We ran rev-vdW-DF2 on scission of surface-bound SiClCH3 into surface-bound CH3 and SiCl on Mo(110) (remark: this method missed its lab check) and found that its forward activation barrier from the adsorbed reactant is 0.35 eV.

We ran r²SCAN on planar-constrained hexagonal h-Al0.67Sc0.33N with 4.17% of the cations replaced by Gd (stress-free, Al30Sc16Gd2N48 SQS supercell, one configuration) (remark: not checked against measurements) and found that its a-axis lattice parameter is 3.462 Å and its unit-cell parameter c is 4.354 Å.